{"formula": "YCu4Si2", "sg": "I4/mmm", "xc": "r2SCAN+SOC", "formation enthalpy [eV atom⁻¹]": -0.18}
{"formula": "Ti3Sn", "sg": "No. 223", "xc": "r2SCAN", "formation enthalpy [eV atom⁻¹]": -0.32}
{"formula": "CSi2Ge3", "sg": "Imm2", "xc": "PBEsol", "formation enthalpy [eV atom⁻¹]": 0.30}
{"formula": "CaBiBO4", "sg": "C2/m", "xc": "PBEsol", "formation enthalpy [eV atom⁻¹]": -2.25}
{"formula": "Sc2ZrMg", "sg": "No. 47", "xc": "WC", "remark": "doubtful: it includes the strain energy of another functional's geometry", "formation enthalpy [eV atom⁻¹]": 0.03}
{"formula": "Zr4Fe2Pd2Bi3Sb", "sg": "No. 5", "xc": "HSE06", "formation enthalpy [eV atom⁻¹]": -0.44}
{"formula": "Sc3Hf2AlRh6", "sg": "No. 71", "xc": "HSE06", "formation enthalpy [eV atom⁻¹]": -1.20}
{"formula": "AuPbAsO4", "sg": "No. 2", "xc": "rev-vdW-DF2", "remark": "doubtful: it includes the strain energy of another functional's geometry", "formation enthalpy [eV atom⁻¹]": -1.11}
{"formula": "SrCaTi2O6", "sg": "Imm2", "xc": "MACE-MPA-0 (machine-learned potential)", "formation enthalpy [eV atom⁻¹]": -3.28}
{"formula": "In2AlGaSe4", "sg": "No. 1", "xc": "r2SCAN", "formation enthalpy [eV atom⁻¹]": -0.69}
{"formula": "Cd3Hg2ZnS6", "sg": "No. 156", "xc": "PBEsol", "formation enthalpy [eV atom⁻¹]": -0.51}
{"formula": "Mg6In2N", "sg": "No. 225", "xc": "LDA", "formation enthalpy [eV atom⁻¹]": -0.39}
{"formula": "LaHS2", "sg": "No. 11", "xc": "PBEsol+D3", "formation enthalpy [eV atom⁻¹]": -1.58}
{"formula": "HfZrSbP", "sg": "R3m", "xc": "PBEsol", "formation enthalpy [eV atom⁻¹]": -1.11}
{"formula": "Bi3GaSe6", "sg": "No. 160", "xc": "r2SCAN+D3(BJ)+SOC", "formation enthalpy [eV atom⁻¹]": -0.35}
{"formula": "Ru2Pt3", "sg": "No. 166", "xc": "PET-OMat-S (machine-learned potential)", "formation enthalpy [eV atom⁻¹]": -0.01}
{"formula": "Nb3CoAl3Si2", "sg": "P-62m", "xc": "LDA", "formation enthalpy [eV atom⁻¹]": -0.56}
{"formula": "GaP3", "sg": "No. 166", "xc": "PET-MAD-S 1.6 (machine-learned potential)", "formation enthalpy [eV atom⁻¹]": -0.11}
{"formula": "KAsF6", "sg": "R-3", "xc": "SevenNet-0 (machine-learned potential)", "formation enthalpy [eV atom⁻¹]": -2.39}
{"formula": "Ta2PtCu3", "sg": "No. 166", "xc": "PBEsol", "formation enthalpy [eV atom⁻¹]": -0.08}
{"formula": "Ge3C", "sg": "No. 44", "xc": "mBEEF", "remark": "doubtful: it includes the strain energy of another functional's geometry", "formation enthalpy [eV atom⁻¹]": 0.67}
{"formula": "In3Ga2As2Sb3", "sg": "No. 160", "xc": "PBEsol", "formation enthalpy [eV atom⁻¹]": -0.12}
{"formula": "VNi2Al3", "sg": "No. 123", "xc": "OFR2", "formation enthalpy [eV atom⁻¹]": -0.52}
{"formula": "BaMgAg2V2O8", "sg": "No. 147", "xc": "AM05", "remark": "doubtful: it includes the strain energy of another functional's geometry", "formation enthalpy [eV atom⁻¹]": -2.16}
{"formula": "SrCa3Pt6Zn2", "sg": "R3m", "xc": "PBEsol", "formation enthalpy [eV atom⁻¹]": -0.86}
{"formula": "InAl4N5", "sg": "I-4", "xc": "PET-OMAD-S (machine-learned potential)", "formation enthalpy [eV atom⁻¹]": -1.17}
{"formula": "MnCr2S4", "sg": "No. 2", "xc": "LDA", "remark": "doubtful: it includes the strain energy of another functional's geometry", "formation enthalpy [eV atom⁻¹]": -0.85}
{"formula": "PtIr3Ge2Si2", "sg": "No. 38", "xc": "r2SCAN", "formation enthalpy [eV atom⁻¹]": -0.31}
{"formula": "AlGa3O4F4", "sg": "P3m1", "xc": "rVV10", "formation enthalpy [eV atom⁻¹]": -2.49}
{"formula": "CsRbH4N2", "sg": "Pm", "xc": "optPBE-vdW", "formation enthalpy [eV atom⁻¹]": -0.38}
{"formula": "MgZn5S4Te2", "sg": "No. 8", "xc": "r2SCAN", "formation enthalpy [eV atom⁻¹]": -0.91}
{"formula": "HfW2N", "sg": "Cmmm", "xc": "r2SCAN", "formation enthalpy [eV atom⁻¹]": -0.34}